We ran MACE-MPA-0 (machine-learned potential) on La2CuAl3 in Cm and found that its bulk modulus is 53 GPa.

When Cu2ZrSe3 in C2/m, no. 12 is calculated with GGA-PBEsol, the bulk modulus is 54 GPa.

We ran DFT-LDA on Ti2CoIr2CuGa2 in P-4m2 (remark: doubtful: it includes the strain energy of another functional's geometry) and found that its formation energy is -0.6 eV/atom.

We ran r2SCAN meta-GGA on Ba3La in Fm-3m, no. 225 and found that its density is 4.139 g/cm³, its mean distance to the nearest neighbour is 4.156 Å, its lattice constant a is 9.597 Å and its mean distance from the La site to its 8 nearest neighbours is 4.156 Å.

We ran WC on Cu2ZrP2 in P-3m1 and found that its density of states within about 0.2 eV of the Fermi level is 0.142 states/eV per atom.

We ran GGA-PBEsol on ordered Mg0.6Zn0.4O in I4/mmm, no. 139 (at 6 GPa) (remark: without LO-TO splitting) and found that its highest zone-center phonon frequency is 629 cm-1.

When Ta3MoO6 in R3 is calculated with PET-OMat-S (machine-learned potential) (remark: doubtful: the cell is unstable against strain in DFT), the shear modulus (Hill average) is 33.05 GPa, the Young's modulus (Hill average) is 94.44 GPa, the elastic constant C11 is 230.1 GPa, the elastic constant C12 is 219.6 GPa, the elastic constant C13 is 192.7 GPa and the elastic constant C33 is 329.8 GPa.

We ran r2SCAN+rVV10 on Mn3Ni in Pm-3m, no. 221 (remark: doubtful) and found that its volume is 10 Å³/atom.

When ScWF6 in Fm-3m, no. 225 is calculated with GGA-PBEsol, the Poisson's ratio (Hill average) is 0.362.

We ran HSE06 hybrid DFT on V4GaGe in P4/mmm, no. 123 (-2% biaxial strain in the (001) plane) and found that its density of states within about 0.2 eV of the Fermi level is 0.402 states/eV per atom, its energy relative to the unstrained cell is 12.47 meV/atom and its mean in-plane stress, positive in tension is -7.404 GPa.

When ordered Sn0.6Si0.2Ge0.2 in R3m, no. 160 is calculated with r2SCAN meta-GGA, the theoretical band gap is 0.0 eV.

We ran PET-MAD-S 1.6 (machine-learned potential) on AgCaYF6 in P3, no. 143 and found that its shear modulus (Hill average) is 39.60 GPa, its Young's modulus (Hill average) is 104.2 GPa, its elastic constant C11 is 139.2 GPa, its elastic constant C12 is 72.31 GPa, its elastic constant C13 is 66.14 GPa and its elastic constant C33 is 161.7 GPa.

When VIn3O4Cl4 in Fmm2, no. 42 is calculated with rVV10, the shear modulus (Hill average) is 23.89 GPa, the Young's modulus (Hill average) is 59.51 GPa, the largest spin moment on one atom is 1.561 μB and the Poisson's ratio (Hill average) is 0.245.

We ran r2SCAN meta-GGA on Y2Au2Al in Cmmm and found that its theoretical band gap is 0.0 eV.

When ordered Al0.5In1.5O3 in R3, no. 146 is calculated with DFT-LDA, the mean electronic relative permittivity is 4.548, the long-wavelength refractive index (mean over directions) is 2.133 and the birefringence (extraordinary less ordinary index) is -0.056.

We ran r2SCAN+SOC on TaZr2CN2 in I4mm and found that its volume is 12 Å³/atom.

When Ga4AlN4Sb in R3m, no. 160 is calculated with HSE12s, the theoretical band gap is 0.0 eV.

When Ba4ZnCdAs4 in Cm is calculated with vdW-DF2 (remark: doubtful: this method may have relaxed the cell to another structure than the given one), the volume is 36 Å³/atom.

When Ag2ZnSiSTe3 in Cm, no. 8 is calculated with r2SCAN meta-GGA, the lowest optical phonon at the zone centre (negative if imaginary) is 36.34 cm⁻¹.

We ran GGA-PBEsol on TaNb7Mo4 in I4/mmm and found that its volume is 17 Å³/atom.

When Ti2Zr2N3 in C2/m, no. 12 is calculated with HSE06 hybrid DFT, the density of states within about 0.2 eV of the Fermi level is 0.282 states/eV per atom.

We ran GGA-PBEsol on Cs3TlIn2O6 in C2/m, no. 12 and found that its mean electronic relative permittivity is 5.011 and its long-wavelength refractive index (mean over directions) is 2.239.

We ran HSE06 hybrid DFT on ordered Hg0.5Zn0.5S in Pna21, no. 33 (-1% biaxial strain in the (001) plane) (remark: without LO-TO splitting) and found that its highest zone-center phonon frequency is 325 cm-1.

We ran HISS on TiMoSi in P4/nmm, no. 129 and found that its lowest optical phonon at the zone centre (negative if imaginary) is 140.5 cm⁻¹.

We ran r2SCAN0 on In5PAs3Sb in R3m, no. 160 and found that its theoretical smallest direct gap is 0.584 eV.

When Ba4Mg3ZnAl2 in Cm, no. 8 is calculated with PET-OMat-S (machine-learned potential), the bulk modulus is 20 GPa.

We ran MACE-MPA-0 (machine-learned potential) on YPdZnSi2 in I-4m2, no. 119 and found that its lowest optical phonon at the zone centre (negative if imaginary) is 85.74 cm⁻¹.

When MgHg4SSeTe3 in Cm, no. 8 is calculated with AM05 (remark: doubtful: it includes the strain energy of another functional's geometry), the formation energy is -0.4 eV/atom.

When Rh2As2SeS in P21, no. 4 is calculated with HSE06 hybrid DFT, the volume is 17 Å³/atom.

We ran r2SCAN meta-GGA on Ga3AlAs3N in Pmm2, no. 25 (on the lattice of Ga3AlP3N) and found that its theoretical band gap is 0.0 eV.

When Ga2Al4PNAs4 in Cm, no. 8 is calculated with DFT-LDA, the volume is 19 Å³/atom.

When MgAl2ZrO6 in P-3m1, no. 164 is calculated with HSE06 hybrid DFT, the theoretical band gap is 3.2 eV.